First-principles data

1. amorphous HfO2 with 6.7 OH per nm², Cl atom (bonded to Zr) of intact adsorbed ZrCl4, coverage 0.84 per nm²: r²SCAN ΔSCF on r²SCAN+rVV10 geometries (remark: its lab check passed, but had no case like this; one small patch, and a learned potential made the glass; a bond of the surface opens) Cl 2p3/2 binding energy (referenced to the vacuum level of the adsorbate-free surface, calibrated to one measured line) 202.94 eV
2. O(2×2)/Ru(0001) surface with hcp-site O at 1/4 ML coverage, Cl atom (bonded to Si; one of 2 alike) of intact adsorbed Si(nPr)Cl3, adsorbate coverage of 0.99 per nm²: RPBE ΔSCF on r²SCAN+rVV10 geometries (remark: its lab check passed, but had no case like this; at best metastable, as a reacted form is lower; the hole is probably overscreened in this small cell; a charge-transfer final state, so the main line may lie higher) binding energy Eb of the chlorine 2p3/2 level with respect to the Fermi energy after calibration to one experimental line 200.35 eV
3. α-cristobalite SiO₂ (101) with silanol number αOH = 4.9 nm⁻² (single silanols), Cl atom (in C2H5Cl2HfO2; bonded to Hf; one of 2 alike) of the adsorbed product of the step O-HfCl3* + glycol → O-HfCl2(OCH2CH2OH)* + HCl (earlier: HfCl4 binds at O-H and loses Cl as HCl), adsorbate coverage of 0.61 per nm²: PBEsol ΔSCF on r²SCAN+rVV10 geometries (remark: its lab check passed, but had no case like this; the product may have lower forms) Cl 2p3/2 binding energy (referenced to the vacuum level of the adsorbate-free surface, calibrated to one measured line) 204.62 eV
4. bare Ir(111), Cl atom (in CH3Cl2Si; bonded to Si, and to Ir of the surface) of reacted SiMeCl3 (split into CH3Cl2Si (on Ir) and Cl (on Ir)), coverage 0.98 per nm²: PBEsol ΔSCF on r²SCAN+rVV10 geometries (remark: its lab check passed, but had no case like this; other products may be lower) binding energy Eb of the chlorine 2p3/2 level with respect to the Fermi energy after calibration to one experimental line 198.83 eV
5. bare Si(100) p(2×2) surface with tilted dimers, Cl atom (bonded to Si of the surface; one of 3 alike) of reacted GaCl3 (split into Ga (on Si) and 3 × Cl (on Si)), adsorbate coverage of 0.85 per nm²: HSE06 ΔSCF on r²SCAN+rVV10 geometries (remark: its lab check passed, but had no case like this; other products may be lower) Cl 2p3/2 binding energy (referenced to the vacuum level of the adsorbate-free surface, calibrated to one measured line) 204.04 eV
6. bare Mo(110), Cl atom (in Cl3Si; bonded to Si, and to 2 Mo of the surface) of the adsorbed product of the step SiCl4 → SiCl3* + Cl*, coverage 0.89 per nm²: PBEsol ΔSCF on r²SCAN+rVV10 geometries (remark: its lab check passed, but had no case like this; the product may have lower forms) binding energy Eb of the chlorine 2p3/2 level with respect to the Fermi energy after calibration to one experimental line 199.47 eV
7. amorphous Al2O3 with 7.2 OH per nm², Cl atom (bonded to In; Cl-In 2.36 Å) of intact adsorbed InCl3, coverage 0.90 per nm²: PBEsol ΔSCF on r²SCAN+rVV10 geometries (remark: its lab check passed, but had no case like this; one small patch, and a learned potential made the glass; the surface is metastable, as it has a lower form; a bond of the surface opens) Cl 2p3/2 binding energy (referenced to the vacuum level of the adsorbate-free surface, calibrated to one measured line) 202.99 eV
8. bare (010) surface of NiSi (space group Pnma, b < a and b < c), Cl atom (bonded to Si, and to Ni of the surface; one of 2 alike) of intact adsorbed SiH2Cl2, adsorbate coverage of 0.89 per nm²: RPBE ΔSCF on r²SCAN+rVV10 geometries (remark: its lab check passed, but had no case like this; the thin slab distorts; the surface is metastable, as it has a lower form; at best metastable, as a reacted form is lower) binding energy Eb of the chlorine 2p3/2 level with respect to the Fermi energy after calibration to one experimental line 198.59 eV